First-principles data

K2PtI3Br (Amm2, orthorhombic) | TPSS (remark: doubtful: it includes the strain energy of another functional's geometry) | energy of mixing ΔE_mix (reference states: K2PtBr4 and K2PtI4, both in space group P4/mmm) 1.676 meV atom⁻¹